Formula & Symmetry & Case & Method & Remark & E_form [eV per atom] \\
\hline
Mn-Ga-Al-Pb compound Mn2GaAl2Pb & #99 & - & r2SCAN+rVV10 & doubtful: it includes the strain energy of another functional's geometry & 0.01 \\
tungsten rhenium sulfide WReS4 & - & freestanding sheet & DFT-PBE & - & -0.53 \\
BNO4 & #82 & - & SevenNet-0+D3(BJ) (machine-learned potential) & - & -0.82 \\
copper cobalt aluminum oxide CuCo2AlO4 & #12 & - & DFT-PBE & - & -1.01 \\